Cl interstitial in amorphous In2O3 (at a site where it rests at charge -1 as a chloride ion, with Cl bonded to In at 2.67 Å, In at 2.84 Å, In at 2.87 Å, In at 2.88 Å, Fermi level at the conduction band minimum, against ½Cl2) was studied in r²SCAN (remark: a learned potential made the glass; not checked against measurements; one site in one model), where its defect formation energy E^f[X^q] for q = -1 equals -0.46 eV. Within ωB97M-V/SMD//B3LYP-D4, Ge–O bond cleavage in Ge(OH)3-OGe(OH)3 (a cluster model of GeO2) by H2SO4 in aqueous solution (3 further explicit waters, etchant at 1 mol/L, its parts already together, associative path) (remark: this method missed its lab check) is found to have an electronic energy of the adduct (third intermediate) referenced to the infinitely separated reactants of -52.0 kJ/mol, a TS4 electronic energy relative to infinitely separated reactants (Ge-O bond scission) of -42.5 kJ/mol and an E_elec(PC) rel. to isolated reactants of -50.6 kJ/mol. Within B2GP-PLYP-D3(BJ)//ωB97X-D3(BJ), gaseous WCl2Br (name: bromodichlorotungsten) (remark: not checked against measurements; a ground state's spin is unsure) is found to have an adiabatic ionisation energy of 8.01 eV. cleavage of the HfCl2(NH3)–Cl bond in gas-phase HfCl3(NH3) was studied in CCSD(T)//ωB97X-D3(BJ) (remark: not checked against measurements), where its 0 K bond dissociation energy equals 5.33 eV. Within optB88-vdW//rev-vdW-DF2, CCHCHCHCHC on the Si-terminated (111) surface of C54-phase TiSi2 (remark: the same calculation in rev-vdW-DF2 missed its lab check) is found to have a formation energy relative to CH4(g) and H2(g) of 7.17 eV. HfCl4 adsorbed on bare NiO(100) (coverage 0.73 per nm², intact) was studied in r2SCAN+rVV10 (remark: no Hubbard U), where its adsorbate charge state from Bader charge analysis (net charge, electron gain negative) equals -0.11 e, its adsorption-induced vacuum level shift equals 0.47 eV and its adsorbate magnetic moment, Hirshfeld spin analysis, magnitude equals 0.01 Bohr magnetons. An N atom (bonded to 2 H and C, and to Hf of the surface) of intact adsorbed (3-aminopropyl)triethoxysilane on hydroxylated monoclinic HfO2(-111), with 2.3 terminal OH and 2.3 bridging OH per nm² (coverage 0.76 per nm²) was studied in HSE06 ΔSCF on r2SCAN+rVV10 geometries (remark: not checked against measurements; partly dissociated, with a bond stretched by over 18%; a bond of the surface opens), where its core-level N 1s binding-energy shift (relative to N bonded to 2 H and C in gaseous APTES) equals 0.47 eV. Within rev-vdW-DF2//r2SCAN+rVV10, the reaction Hf* + 4 F* + 2 SiBr4(g) → Hf vacancy + HfF2Br2(g) + 2 SiFBr3(g) at a top Hf atom (originally bonded to 6 F) on amorphous HfF4 (1.39 nm² cell) (remark: r2SCAN+rVV10 missed its lab check on which materials etch; one site of one small amorphous model) is found to have an overall energy of reaction per atom etched of 1.71 eV. The band of the Ge-H stretch of GeH bonded to Ge and two Si (2 modes per cell) at the reacting site after the step Cl* + H* → HCl(g) (with one atom from each of two neighbouring top atoms that aren't dimerised (GeH-Cl and GeH-H); each site atom also has an outer H) on Si(001)-(2×1) slab with the remaining surface sites passivated by hydrogen (2.4 nm² cell) was studied in rev-vdW-DF2 (remark: the product may have lower forms), where its average length of the stretching bonds equals 1.553 angstrom. Within rev-vdW-DF2, the band of the symmetric Si-C stretch of CH3 bonded to Si (mixed with the wag of NH2 bonded to Al; one mode per cell) at the reacting site after the step N-H* + SiMe3(NMe2) → N-SiMe3* + HNMe2 on AlN(10-10) with 1 ML NH2 atop surface Al and 1 ML H atop surface N (one per site) (0.9 nm² cell) (remark: not checked against measurements; the product may have lower forms; less sure, as it couples to atoms that were held) is found to have a surface-normal component of the infrared intensity per cell of 1.2 km/mol. the gas-phase reaction [Zn(OH)2]2 → 2 Zn(OH)2 was studied in ωB97M(2)//PBE0-D3(BJ) (remark: not checked against measurements), where its ΔH_diss at 298 K equals 150.1 kJ/mol. the fragmentation of adsorbed CH2CHCH into C2H2 and CH2 adspecies on Si-terminated NiSi2(111) was studied in optB88-vdW//rev-vdW-DF2 (remark: not checked against measurements), where its surface reaction energy ΔE, each adsorbate in its own cell equals 0.99 eV. Within r2SCAN-D4//ωB97X-D3(BJ), the Mg(NH2) + I⁻ channel of DEA to gaseous MgI(NH2) (remark: not checked against measurements) is found to have a thermochemical threshold Eth(0 K) of 0.46 eV. Ni_i in zincblende boron nitride (charge +2, 2 unpaired electrons, no free-carrier scattering, 1e20 defects/cm³) was studied in PBEsol (partly with r2SCAN force constants) + T-matrix and Boltzmann transport (remark: the same calculation in r2SCAN missed its lab check on dopants that give free carriers; the defect's scattering is probably a little low; leaves out scattering by the defect's spin or reorientation; rough, as a distortion around the defect is nearly unstable), where its average phonon-defect scattering rate at 3 THz due to force-constant changes only equals 1.8 ns⁻¹, its average phonon-defect scattering rate at 4 THz due to force-constant changes only equals 6.9 ns⁻¹, its average phonon-defect scattering rate at 6 THz due to force-constant changes only equals 59 ns⁻¹, its average phonon-defect scattering rate at 8 THz due to force-constant changes only equals 280 ns⁻¹, its average phonon-defect scattering rate at 12 THz due to force-constant changes only equals 210 ns⁻¹ and its average phonon-defect scattering rate at 16 THz due to force-constant changes only equals 190 ns⁻¹. Within r2SCAN on r2SCAN+rVV10 geometries, reacted GaEt3 (split into C4H10Ga (on O) and C2H5 (on Mo)) on Mo(110), with half a layer of O in threefold hollows (2×1) (coverage 0.89 per nm²) (remark: other products may be lower) is found to have a work function after adsorption of 4.18 eV. Within transition-state theory on rev-vdW-DF2//r2SCAN+rVV10, the reaction Ru(tmm)(CO)3 → Ru(tmm)(CO)2* + CO* (Ru(tmm)(CO)3 = tricarbonyl(trimethylenemethane)ruthenium) at a full inhibitor layer of (dimethylamino)trimethylsilane (bound by SiMe3(NMe2) → SiC5H14N* + ½ H2; 2.0 per nm²) on W(110) (clean surface) (1.48 nm² cell, gas at 10 Pa) (remark: not checked against measurements; from a constrained structure, not a true saddle; the inhibitors move aside, over an unknown barrier; the rate leaves out the wait in a deeper state, so may be far too fast; the top may be a constrained point on the way into the layer; with estimated vibrations) is found to have a log10 of net reaction events per site per second at 150 °C, disregarding competing reactions of -18.8, a log10 of net reaction events per site per second at 250 °C, disregarding competing reactions of -15.5 and a log10 of net reaction events per site per second at 350 °C, disregarding competing reactions of -13.3.